DFT results

* NH₂/OH/NH-terminated amorphous Si₂N₂O (1.7, 3.4 and 3.4 groups/nm², respectively), reaction N-H* + Si2H6 → N-SiH3* + SiH4, cell footprint 1.18 nm², gas pressure set to 10 Pa: transition-state theory on rev-vdW-DF2//r2SCAN+rVV10 (remark: this method missed its lab check on sticking probabilities; its edge-sharing tetrahedra may be unusually reactive; one patch of a glass that a learned potential made; the slab has a lower form; with estimated vibrations) log10 of the rate constant from the adsorbed state in s⁻¹ at 250 °C -3.3